DFT results

r²SCAN+rVV10 run on a-Si3N4 surface bearing 4.3 NH2 groups and 4.3 NH groups per nm², reaction N-H* + HfCp(NMe2)3 → N-Hf(C5H5)(NMe2)2* + HNMe2 (HfCp(NMe2)3 = (cyclopentadienyl)tris(dimethylamido)hafnium) at a full inhibitor layer of butylamine (bound by BuNH2 → C4H11N*; 1.7 per nm²), less one molecule per cell,, in-plane cell area 1.16 nm² (remark: one patch of a glass that a learned potential made; the slab has a lower form) finished: Bader charge of the reacting H atom at the transition state = 0.47 e, Bader charge of the reacting Hf atom at the transition state = 2.42 e